Calculated properties

According to PET-MAD, by classical dynamics, F4 K1 La1 [I4_1/amd] (element: F, temperature: 800, vacancies: 0) (remark: the mean slope of a curved Arrhenius plot) has a universal-potential MD activation energy Q for fluorine diffusion in the ideal crystal of 0.60 eV.